Simulation summary

When the (11-20) facet of LaYAsSb (R3m) (6.5 Å slab) is calculated with r2SCAN, the average nearest-neighbour interatomic distance is 2.950 Å, the vertical distance between the film's topmost and bottommost nuclei is 4.830 Å and the smallest interatomic separation is 2.877 Å. When the (110) facet of Ca$_2$NiCuSn$_4$ (Amm2) (7.8 Å slab) is calculated with r2SCAN, the calculated band gap E$_g$ is 0.00 eV. When the point defect Mo$_{\mathrm{Nb}}$ in Hf$_2$NbWC$_4$ (P-1) (1 out of 4) is calculated with rev-vdW-DF2, the density of states within about 0.4 eV of the Fermi energy is 0.297 states/eV per atom. We ran HSE06 on the (110) facet of ScInZnSe$_3$ (Cmcm) (7.5 Å slab) and found that its average nearest-neighbour interatomic distance is 2.545 Å, its vertical distance between the film's topmost and bottommost nuclei is 6.606 Å and its smallest interatomic separation is 2.322 Å.